Simulation summary

* Sr2CdO3 (space group I4/mmm): GGA-PBEsol lowest optical phonon at the zone centre (negative if imaginary) 53.91 cm⁻¹, mean electronic relative permittivity 4.841, long-wavelength refractive index (mean over directions) 2.200